Computed values

KSiTe [Fm-3] was studied in r²SCAN+rVV10, where its crystallographic density D_x equals 3.22 g/cm3, its E_compound − E_competing phases equals 92 meV/atom and its E_coh equals 3.41 eV atom⁻¹.
LaCoGe3 [I4mm] was studied in r²SCAN, where its crystallographic density D_x equals 7.43 g/cm3, its E_compound − E_competing phases equals -45 meV/atom, its E_coh equals 4.63 eV atom⁻¹ and its DOS(E_F) equals 0.35 per eV per atom.
MnPd6Bi [R-3m] was studied in r²SCAN, where its crystallographic density D_x equals 11.67 g/cm3, its E_compound − E_competing phases equals 7 meV/atom, its E_coh equals 4.07 eV atom⁻¹ and its DOS(E_F) equals 0.54 per eV per atom.
Within r²SCAN, AlGeAsO6 [P4_2nm] is found to have a crystallographic density D_x of 5.52 g/cm3, an E_compound − E_competing phases of 3 meV/atom and an E_coh of 5.10 eV atom⁻¹.
KGaTe2 [I4/mcm] was studied in r²SCAN, where its crystallographic density D_x equals 4.63 g/cm3, its E_compound − E_competing phases equals -38 meV/atom and its E_coh equals 2.90 eV atom⁻¹.
Lu27In7ZrN35 [R3] was studied in r²SCAN, where its crystallographic density D_x equals 11.06 g/cm3, its E_compound − E_competing phases equals 39 meV/atom, its E_coh equals 6.02 eV atom⁻¹ and its DOS(E_F) equals 0.06 per eV per atom.
Within r²SCAN, Cr5CoSi2 [P-4m2] is found to have a crystallographic density D_x of 6.91 g/cm3, an E_compound − E_competing phases of 136 meV/atom, an E_coh of 4.02 eV atom⁻¹ and a DOS(E_F) of 0.83 per eV per atom.
Within r²SCAN+rVV10, AsPO5 [C2/c] is found to have a crystallographic density D_x of 4.20 g/cm3, an E_compound − E_competing phases of 8 meV/atom and an E_coh of 4.74 eV atom⁻¹.